Computed values

Crystal & Space group & System & Method & Remark & Result & experimental value \\
\hline
orthorhombic ordered Ge0.25Sn0.75 & Pmmn & - & TASK & - & computed VBM–CBM gap 0.00 eV & - \\
tetragonal Ag6Si & P4/mmm & - & BEEF-vdW & - & V/N 18.9 Å³ per atom & - \\
orthorhombic La3ScBiSb3 & Amm2 & - & DFT-HSE06 & - & N(E) within ~0.2 eV of EF 0.082 states/eV per atom & - \\
trigonal LaGeTe3 & P-31m & - & revM06 & - & computed VBM–CBM gap 2.70 eV & - \\
orthorhombic MgCd3SeTe3 & Amm2 & - & WC & - & electron effective mass m* 0.08 m₀ & - \\
orthorhombic ordered Cd0.6Hg0.4S & Imm2 & - & DFT-PBEsol & - & ΔEf -0.44 eV atom⁻¹ & - \\
CdGa2GeAs4 & I-42m & - & DFT-HSE06 & - & V/N 24.1 Å³ per atom & - \\
trigonal CaIrAlO6 & P-31c & - & SevenNet-0 (machine-learned potential) & - & V/N 12.4 Å³ per atom & - \\
orthorhombic GaVO4 (gallium vanadate) & Pnc2 & - & PET-OMAD-S (machine-learned potential) & without LO-TO splitting & highest Γ-point phonon frequency 849 cm⁻¹ & - \\
monoclinic Co3Ir2Si5 & C2/m & +1.6% strain applied along the [100] axis & DFT-r2SCAN & - & N(E) within ~0.2 eV of EF 0.463 states/eV per atom; strain energy per atom 1.367 meV/atom; uniaxial stress (+ tensile, − compressive) 2.263 GPa & - \\
monoclinic ordered Rb0.4Na0.6Br & C2/m & +0.5% strain applied along the [001] axis & DFT-HSE06 & - & computed minimum vertical band gap 5.182 eV & - \\
Cu3PtZn & C2/c & - & DFT-PBEsol & - & N(E) within ~0.2 eV of EF 0.316 states/eV per atom; Hill-averaged shear modulus GH 47.29 GPa; VRH-averaged elastic modulus E 130.3 GPa; Voigt-Reuss-Hill Poisson ratio ν_VRH 0.378; polycrystalline P-wave velocity 4.492 km/s; transverse acoustic velocity vT in polycrystalline form 1.989 km/s & - \\
Hf5C4O & R-3m & -2% uniaxial strain along [11-20] & SOGGA & - & N(E) within ~0.2 eV of EF 0.276 states/eV per atom & - \\
orthorhombic VNi3Se4 & Imm2 & - & DFT-r2SCAN & doubtful: the cells may be in different spin or electronic states, so their differences needn't come from the stated change & N(E) within ~0.4 eV of EF 0.707 states/eV per atom; configurational energy (P-43m ordering taken as zero) 49.86 meV/atom & - \\
orthorhombic CuMoO4 (copper molybdate) & Cmcm & +1.6% strain applied along the [100] axis & DFT-PBEsol & - & highest spin magnetic moment among all atomic sites 0.609 μ_B; strain energy per atom 1.548 meV/atom; uniaxial stress (+ tensile, − compressive) 2.538 GPa & - \\
monoclinic BaTiO3 (barium titanate) & P21/m & - & GLLB-SC & doubtful & electron effective mass m* 3.35 m₀ & BaTiO3 (P4mm): electron mass 6.5 m_e \\
hexagonal ordered Ge0.75Si0.25C & P-6m2 & +2% strain applied along the [11-20] axis & DFT-HSE06 & - & computed minimum vertical band gap 2.228 eV & - \\
triclinic Pb5GeO8 & P-1 & - & MVS & - & strong-absorption edge at α = 10 × 10⁴ cm⁻¹ 3.105 eV; 589 nm reflectivity 18.91 %; 589 nm refractive index 2.539; 589 nm extinction coefficient 0.000; 193 nm refractive index 1.850; 193 nm extinction coefficient 1.236 & - \\
tetragonal LuNiGa5 & P4/mmm & - & optB86b-vdW & - & computed VBM–CBM gap 0.00 eV & - \\
Ba2ScBiO6 & P4/mmm & P4/mmm order with 67% unlike pairs & DFT-PBEsol & - & V/N 14.7 Å³ per atom & - \\
TeAsI & P3m1 & - & GW (G₀W₀@r2SCAN) & - & computed VBM–CBM gap 1.50 eV & - \\
trigonal Na2AgF3 & P-3m1 & - & WC & - & Hill-averaged shear modulus GH 10.08 GPa; VRH-averaged elastic modulus E 28.45 GPa; second-order elastic constant C11 72.24 GPa; second-order elastic constant C12 34.99 GPa; second-order elastic constant C13 45.12 GPa & - \\
tetragonal Cs2AuH5 & I4mm & biaxially strained by -3% in the (001) plane & DFT-HSE06 & - & V/N 22.8 Å³ per atom & - \\
rhombohedral cadmium metastannate & - & - & DFT-HSE06 & - & computed minimum vertical band gap 2.878 eV & band gap 3.07 eV (ilmenite) \\